According to r2SCAN ΔSCF on r2SCAN+rVV10 geometries, an F atom (bonded to C, and to Hf of the surface) of intact adsorbed CF2 on monoclinic HfO2(-111) hydroxylated to 2.3 bridged and 2.3 terminal OH groups/nm² (0.76 nm⁻² coverage) (remark: its lab check passed, but had no case like this; at best metastable, as a reacted form is lower; a bond of the surface opens) has a F 1s binding energy (referenced to the vacuum level of the adsorbate-free surface, calibrated to one measured line) of 690.90 eV.